Simulation summary

r2SCAN+rVV10 gives isolated Cu atom on defective free-standing ML 1T-HfSe2 (one V_Se, upper Se sublayer) (adsorption minimum, atom coming from beneath the sheet) (remark: the spin state depends on the k-mesh) a local magnetic moment on the Cu atom from Hirshfeld partitioning of 0.00 μ_B and a total magnetization of 1 μ_B.

r2SCAN+rVV10 predicts that Cu on free-standing divacancy graphene (adatom at its binding site) (remark: the spin state depends on the k-mesh) has a local magnetic moment on the Cu atom from Hirshfeld partitioning of 0.07 μ_B and a total magnetization of 1 μ_B.

r2SCAN+rVV10 predicts that Cu (single atom) / free-standing pristine 1L 1T-ZrS2 (adatom at its binding site) (remark: the spin state depends on the k-mesh) has a local magnetic moment on the Cu atom from Hirshfeld partitioning of 0.01 μ_B and a total magnetization of 1 μ_B.

r2SCAN+rVV10 gives Cu (single atom) / free-standing pristine 1L 1T-PtS2 (adatom at its binding site) (remark: the spin state depends on the k-mesh) a local magnetic moment on the Cu atom from Hirshfeld partitioning of 0.07 μ_B and a total magnetization of 1 μ_B.